DFT results

Q: What does r²SCAN give for ScNb2O2N3 (Cmcm)?
A: The crystallographic density D$_{x}$ is 4.87 g/cm^3, the formation energy with respect to competing phases is 31 meV/atom and the cohesive energy E$_{c}$ is 6.70 eV per atom.

Task: estimate the r2SCAN+D4 result for trigonal Bi$_{2}$Cd$_{2}$S$_{3}$I$_{4}$ (P-3m1, trigonal).
Answer: crystallographic density D$_{x}$ 5.96 g/cm^3 and formation energy with respect to competing phases 50 meV/atom

Q: What does r²SCAN give for orthorhombic SnF$_{2}$ (Fdd2, orthorhombic)?
A: The crystallographic density D$_{x}$ is 4.65 g/cm^3, the formation energy with respect to competing phases is 50 meV/atom and the cohesive energy E$_{c}$ is 4.03 eV per atom.
Measurements on SnF2 (C2/c) find a cohesive energy of 3.81 eV per atom (heats of formation). Measurements on SnF2 (monoclinic, C2/c) find a density of 4.875 g/cm³ (single crystal, 293 K, X-ray).

Q: What does r2SCAN+rVV10 give for K2S (Pnma)?
A: The crystallographic density D$_{x}$ is 2.05 g/cm^3, the formation energy with respect to competing phases is 7 meV/atom and the cohesive energy E$_{c}$ is 2.90 eV per atom.
As measured, K2S (Fm-3m) has a density of 1805 kg/m³ (287 K) and a cohesive energy of 2.89 eV per atom (heats of formation).

Q: What does r²SCAN give for Sc3PbC (Pm-3m)?
A: The crystallographic density D$_{x}$ is 6.24 g/cm^3, the formation energy with respect to competing phases is -47 meV/atom and the D(E$_{F}$) is 0.52 per eV per atom.

Task: estimate the HSE result for LiZrTeSe (P3m1).
Answer: crystallographic density D$_{x}$ 5.70 g/cm^3

Q: What does r²SCAN give for SrAl(HF2)F4 (C2)?
A: The crystallographic density D$_{x}$ is 3.73 g/cm^3, the formation energy with respect to competing phases is 54 meV/atom and the cohesive energy E$_{c}$ is 4.92 eV per atom.

Task: estimate the r²SCAN result for orthorhombic LaTcGeSi (Cmcm, orthorhombic).
Answer: crystallographic density D$_{x}$ 6.90 g/cm^3, formation energy with respect to competing phases 23 meV/atom, cohesive energy E$_{c}$ 5.41 eV per atom and D(E$_{F}$) 0.45 per eV per atom

Task: estimate the r2SCAN+rVV10 result for Zn2AsPSe6 (R3).
Answer: crystallographic density D$_{x}$ 5.07 g/cm^3, formation energy with respect to competing phases 72 meV/atom and cohesive energy E$_{c}$ 2.94 eV per atom

Task: estimate the r2SCAN+rVV10 result for UO2F2 (R-3m).
Answer: crystallographic density D$_{x}$ 6.67 g/cm^3, formation energy with respect to competing phases -97 meV/atom and cohesive energy E$_{c}$ 6.16 eV per atom
Measurements on UO2F2 (R-3m) find a density of 6.37 g/cm³.

Task: estimate the r2SCAN+rVV10 result for rhombohedral Ag$_{3}$IrTa$_{2}$S$_{6}$ (R-3m, rhombohedral).
Answer: crystallographic density D$_{x}$ 7.82 g/cm^3, formation energy with respect to competing phases 68 meV/atom and cohesive energy E$_{c}$ 5.05 eV per atom

Task: estimate the r2SCAN+rVV10 result for orthorhombic Ho$_{3}$Ru$_{2}$Ge$_{3}$ (Cmcm, orthorhombic).
Answer: crystallographic density D$_{x}$ 9.77 g/cm^3, formation energy with respect to competing phases -8 meV/atom and D(E$_{F}$) 0.37 per eV per atom